{"compound": "2×1-reconstructed Si(001) with all other surface sites terminated by H", "system": "reaction Ga(CH3)2* + H* → GaCH3* + CH4(g) (elimination from an adsorbed fragment; the group's CH3 leaves with the other site's H, and its Ga atom bonds to that site) at the two atoms of one dimer (Si-Ga(CH3)2 and Si-H), 2.36 nm² cell", "method": "transition-state theory on HSE06-D3(BJ)//r²SCAN+rVV10", "remark": "not checked against measurements", "log10 of the rate constant of crossing the barrier in s⁻¹ (400 °C)": -2.1, "log10 of the rate constant of crossing the barrier in s⁻¹ (600 °C)": 1.3, "log10 of the rate constant of crossing the barrier in s⁻¹ (800 °C)": 3.4, "log10 of the rate constant of crossing the barrier in s⁻¹ (1000 °C)": 4.9}